DFT results

Lu$_{3}$BiO$_{6}$ [Ia-3]
functional: r²SCAN
calculated density: 9.40 g cm⁻³
formation energy with respect to competing phases: 42 meV per atom
cohesive energy: 6.41 eV/atom